First-principles data

formula; system; method; remark; ¹⁷O isotropic hfcc [MHz]; ¹⁷O hyperfine principal value (smallest in magnitude) [MHz]; principal value of A(¹⁷O) with the second-largest magnitude [MHz]; principal ¹⁷O HFCC (largest in magnitude) [MHz]
a-In–Ga–Zn–O with cation ratio In:Ga:Zn = 3:2:1; "O atom (neighbours Zn at 1.96 Å (which has 3 O), In at 2.12 Å (5 O), In at 2.25 Å (5 O), In at 2.26 Å (6 O); 2.36 Å from the defect) at an O vacancy holding one H (charge 0; as H on metal; the missing O was bonded to 1 In, 1 Ga and 2 Zn; nearest metals Zn at 1.9 Å, Ga at 1.9 Å, Zn at 2.4 Å, In at 2.4 Å and Ga at 2.6 Å)"; HSE06 on r2SCAN geometries; "not checked against measurements; a learned potential made the glass; this form is never the stable one in HSE06"; -32.3; -22.2; -22.3; -52.4
amorphous InGaO_x (In/Ga = 1/5); "O atom (neighbours Ga at 1.89 Å (which has 3 O), Ga at 1.90 Å (4 O), Ga at 1.92 Å (4 O); 2.17 Å from the defect) at an O vacancy holding one H (charge 0; as H on metal; the missing O was bonded to 1 In and 2 Ga; nearest metals Ga at 1.7 Å, In at 1.9 Å, Ga at 2.3 Å, Ga at 3.3 Å and In at 3.4 Å)"; HSE06 on r2SCAN geometries; "not checked against measurements; a learned potential made the glass; this form is never the stable one in HSE06"; -87.0; -78.0; -78.0; -107
amorphous In-Zn oxide (In:Zn = 1:5); "O atom (neighbours Zn at 1.98 Å (which has 2 O), Zn at 2.04 Å (4 O), Zn at 2.16 Å (4 O), In at 2.22 Å (5 O), Zn at 2.28 Å (4 O); 3.1 Å from the defect) at an O vacancy holding one H (charge 0; as H on metal; the missing O was bonded to 1 In and 3 Zn; nearest metals Zn at 1.7 Å, Zn at 2.0 Å, Zn at 2.2 Å, In at 2.7 Å and Zn at 3.2 Å)"; HSE06 on r2SCAN geometries; "not checked against measurements; a learned potential made the glass"; -56.2; -44.9; -45.1; -78.6
amorphous Ga-Zn oxide (Ga:Zn = 1:2); "O atom (neighbours Ga at 1.87 Å (which has 3 O), Zn at 1.92 Å (4 O), Zn at 2.02 Å (4 O), Zn at 2.17 Å (5 O); 3.15 Å from the defect) at an O vacancy holding one H (charge 0; as H on metal; the missing O was bonded to 2 Ga and 1 Zn; nearest metals Ga at 1.7 Å, Ga at 2.0 Å, Zn at 2.1 Å, Zn at 2.5 Å and Zn at 3.4 Å)"; DFT (r2SCAN); "not checked against measurements; a learned potential made the glass; this form is never the stable one in HSE06"; -44.9; -36.2; -36.3; -62.3
reduced-density amorphous InGaZnO₄ (ρ = 5.53 g cm⁻³); "O atom (neighbours Ga at 2.12 Å (which has 5 O), In at 2.12 Å (6 O), In at 2.17 Å (5 O), In at 2.18 Å (4 O); 3.75 Å from the defect) at an O vacancy with one H 2.6 Å away (charge 0; as H on metal; the missing O was bonded to 4 In; the metals nearest to the vacant site are In at 2.1 Å, In at 2.2 Å, In at 2.6 Å, In at 2.7 Å and Ga at 3.6 Å)"; LAK on r2SCAN geometries; "not checked against measurements; a learned potential made the glass; this form is never the stable one in HSE06"; -37.7; -27.4; -27.6; -58.1
a-In–Ga–Zn–O with cation ratio In:Ga:Zn = 1:3:6; "O atom (neighbours Ga at 1.84 Å (which has 4 O), Ga at 1.88 Å (3 O), Zn at 1.97 Å (4 O); 3.0 Å from the defect) at an O vacancy holding one H (charge 0; as H on metal; the missing O was bonded to 1 Ga and 3 Zn; nearest metals Zn at 1.6 Å, Ga at 1.8 Å, Zn at 2.2 Å, Zn at 2.7 Å and Zn at 3.5 Å)"; HSE06 on r2SCAN geometries; "not checked against measurements; a learned potential made the glass; this form is never the stable one in HSE06"; -40.3; -32.3; -32.6; -56.0
amorphous GaZnO_x (Ga/Zn = 1/1); "O atom (neighbours Ga at 1.84 Å (which has 4 O), Ga at 1.86 Å (5 O), Zn at 1.95 Å (3 O); 3.84 Å from the defect) at an O vacancy holding one H (charge 0; as H on metal; the missing O was bonded to 1 Ga and 2 Zn; nearest metals Ga at 1.7 Å, Zn at 2.0 Å, Zn at 2.1 Å, Ga at 2.9 Å and Zn at 3.3 Å)"; DFT (r2SCAN); "not checked against measurements; a learned potential made the glass; it may ionize in a larger cell; this form is never the stable one in HSE06"; -42.7; -36.3; -36.5; -55.4
a-In–Ga–Zn–O with cation ratio In:Ga:Zn = 2:3:1; "O atom (neighbours Ga at 1.90 Å (which has 4 O), In at 2.11 Å (5 O), In at 2.25 Å (5 O), In at 2.29 Å (4 O); 2.61 Å from the defect) at an O vacancy with one H 3.4 Å away (charge 0; as H on metal; the missing O was bonded to 2 In and 2 Ga; the metals nearest to the vacant site are In at 2.2 Å, In at 2.3 Å, Zn at 2.4 Å, In at 2.7 Å and Ga at 3.2 Å)"; DFT (r2SCAN); "not checked against measurements; a learned potential made the glass; this form is never the stable one in HSE06"; -170; -158; -161; -191